{"compound": "vacancy-compensated Ga-doped Pca2₁ Hf0.5Zr0.5O2, Ga on 12.5% of cation sites and vacancies on 3.12% of O sites", "system": "(001) film at 0% biaxial strain, one quasi-random Hf14Zr14Ga4O62 cell, single domain, axis 1 the long one and 3 along the polarization as counted from fluorite", "method": "r2SCAN+rVV10", "clamped-ion term e33^(0) [C m⁻²]": 0.44, "ion-relaxation contribution to e33 [C m⁻²]": -1.72, "elastic constant C33 without internal-strain relaxation [GPa]": 437}
{"compound": "gaseous RhCl2(OH)", "system": "name: dichloro(hydroxo)rhodium", "method": "ωB97M-V//ωB97X-D3(BJ)", "remark": "not checked against measurements", "anion vertical detachment energy [eV]": 3.97}
{"compound": "(Mg, Ti) co-doped layered hexagonal Al0.67Sc0.33N with 2.08% Mg and 2.08% Ti on the cation sites, layers held flat", "system": "stress-free, one quasi-random Al30Sc16TiMgN48 cell", "method": "LDA", "remark": "not checked against measurements", "total energy difference with respect to the wurtzite phase [meV per formula unit]": 15.4}
{"compound": "Nb2Se3", "space_group": "P2_1/m", "system": "r2SCAN structure, axes b < a < c", "method": "r2SCAN + spin-orbit coupling + Boltzmann transport with a constant mean free path", "remark": "the same calculation in r2SCAN missed its lab check; a component's sign depends on the scattering that is assumed; so anisotropic that a polycrystal's value can lie far from the mean", "295 K ordinary Hall coeff. (low field, avg. over directions, − for electrons, + for holes) [×10⁻¹⁰ m³/C]": 1.82}
{"compound": "gaseous CF2Br2", "system": "name: dibromodifluoromethane", "method": "B2GP-PLYP-D3(BJ)//ωB97X-D3(BJ)", "vertical ionization energy [eV]": 10.90, "first adiabatic ionization energy [eV]": 10.56}
{"compound": "NH2/NH-terminated β-Si3N4(0001) (6.0 NH2 nm⁻², 6.0 NH nm⁻²)", "system": "reaction N-H* + SiH2(NEt2)2 → N-SiH2(NEt2)* + HNEt2 (first ligand exchange), 1.50 nm² cell", "method": "ωB97M-V//r2SCAN+rVV10 with a CCSD(T) cluster correction", "remark": "r2SCAN+rVV10 missed its lab check on barriers", "ΔE‡ (from the adsorbed state) [eV]": 1.31, "apparent barrier referenced to separated reactants [eV]": 0.60, "reverse barrier height with respect to the products in their adsorbed state [eV]": 1.46, "effective energy barrier including the desorption step (largest climb from any state to any later state) [eV]": 1.31}
{"compound": "F-passivated 2×1 Si(100) surface with each dimer atom capped by a single F", "system": "one impact of a neutral 5 eV Cl atom, incident along the normal, on a line that passes 1.31 Å from Si 2.5 Å below the top and 0.63 Å from Si 3.9 Å below the top, slab at 0 K, depths below the host's highest atom, negative above it", "method": "r2SCAN molecular dynamics", "remark": "the total energy wasn't well conserved; one trajectory, not a mean", "E_kin of the slab at 73.8 fs [eV]": 0.68, "E_kin of the slab at 86.4 fs [eV]": 0.44, "E_kin of the slab at 97.7 fs [eV]": 0.84, "E_kin of the slab at 106.5 fs [eV]": 1.22, "E_kin of the slab at 175.5 fs [eV]": 1.96, "E_kin of the slab at 229.5 fs [eV]": 2.74}
{"compound": "amorphous TiO2 with 4.1 OH per nm², carrying the product of O-H* + Ru(PhEt)(Et-chd) → O-Ru(PhEt)(Et-chd·H)*", "system": "reaction Ru(PhEt)(Et-chd·H)* + H2 → Ru(Et-chd·H)(H2)* + PhEt (with the co-reactant's H-H bond parted), 1.46 nm² cell, gas at 10 Pa", "method": "transition-state theory on rev-vdW-DF2//r2SCAN+rVV10", "remark": "not checked against measurements; a lower path may exist; from a constrained structure, not a true saddle; one patch of a glass that a learned potential made; the precursor's own reaction is doubtful; with estimated vibrations", "base-10 logarithm of the per-site net rate in s⁻¹ at 150 °C, assuming no competing reactions": -3.2, "base-10 logarithm of the per-site net rate in s⁻¹ at 250 °C, assuming no competing reactions": -1.6, "base-10 logarithm of the per-site net rate in s⁻¹ at 350 °C, assuming no competing reactions": -0.7, "base-10 logarithm of the per-site net rate in s⁻¹ at 450 °C, assuming no competing reactions": 0.0}
{"compound": "bare Ru(0001) surface", "system": "inhibitor layer of acetone (bound by acetone → C3H5O* + ½ H2), 1.57 nm² cell", "method": "r2SCAN+rVV10", "remark": "this method missed its lab check on layers' densities and losses", "reaction energy per molecule for raising the grafting density from 0 to 0.6 nm⁻² [eV]": -1.31, "reaction energy per molecule for raising the grafting density from 0.6 to 1.3 nm⁻² [eV]": -1.32, "reaction energy per molecule for raising the grafting density from 1.3 to 1.9 nm⁻² [eV]": -1.15, "reaction energy per molecule for raising the grafting density from 1.9 to 2.5 nm⁻² [eV]": -1.17, "reaction energy per molecule for raising the grafting density from 2.5 to 3.8 nm⁻² [eV]": -1.08, "reaction energy per molecule for raising the grafting density from 3.8 to 4.4 nm⁻² [eV]": -0.79}
{"compound": "bare Mo(110) surface relative to amorphous SiO2 with 4.1 OH nm⁻²", "system": "initial uptake of Mo(CO)6 after the inhibitor benzenethiol (100 Pa; a full layer wherever it stays), precursor at 10 Pa", "method": "transition-state theory on rev-vdW-DF2//r2SCAN+rVV10 (no better than guessing on published processes)", "remark": "this method missed its lab check on sticking probabilities; first steps on ideal surfaces, not a film's selectivity; one patch of a glass that a learned potential made; the slab has a lower form; this approach missed its lab check on selectivity; uptake on Mo(110) may be too high", "log10 of the uptake rate ratio of Mo(110) to SiO2 at 150 °C": 2.5, "log10 of the uptake rate ratio of Mo(110) to SiO2 at 250 °C": 1.4, "log10 of the uptake rate ratio of Mo(110) to SiO2 at 350 °C": 0.7}
{"compound": "p(2×2)-O/Ir(111) (0.25 ML, fcc hollow)", "system": "C atom (in C5MoO5; bonded to O, and to O and Ir of the surface) of reacted Mo(CO)6 (split into C5MoO5 (on Ir and O) and CO (on Ir)), coverage 0.98 per nm²", "method": "r2SCAN ΔSCF on r2SCAN+rVV10 geometries", "remark": "its lab check passed, but had no case like this; other products may be lower", "binding energy of the C 1s photoemission line (zero at the Fermi level, calibrated using one measured line) [eV]": 286.72}
{"compound": "AlAu", "space_group": "P2_1/m", "system": "r2SCAN structure, axes b < a < c", "method": "LAK + Boltzmann transport with a constant mean free path", "remark": "not checked against measurements", "transverse ordinary magnetoresistance Δρ/ρ_0 (three-axis mean, B × mean free path = 100 T·nm) [%]": 2.0, "transverse ordinary magnetoresistance Δρ/ρ_0 (three-axis mean, B × mean free path = 1000 T·nm) [%]": 45, "longitudinal orbital magnetoresistance Δρ/ρ at Bℓ = 100 T nm, averaged over three axes [%]": 0.71, "longitudinal orbital magnetoresistance Δρ/ρ at Bℓ = 1000 T nm, averaged over three axes [%]": 15}